First-principles data

Q: What does HSE06 give for cubic MgScIrCu (F-43m, no. 216)?
A: The density of states within about 0.2 eV of the Fermi level is 0.425 states/eV per atom and the mean Fermi velocity is 6.078 10⁵ m/s.

Task: estimate the r²SCAN result for rhombohedral ordered In₀.₆Al₀.₄P₀.₄Sb₀.₆ (R3m, no. 160) (+3% biaxial strain in the (0001) plane, other dimensions held).
Answer: energy relative to the unstrained cell 20.70 meV/atom and mean in-plane stress, positive in tension 3.563 GPa